Simulation summary

Co1 Fe5 (P2/m, No. 10) by SevenNet-0 (machine-learned potential) → energy of formation -0.05 eV/atom
Ge1 Ir1 Ru3 Si2 Zr2 (Amm2, No. 38) by vdW-DF2 (remark: doubtful: it includes the strain energy of another functional's geometry) → energy of formation -0.46 eV/atom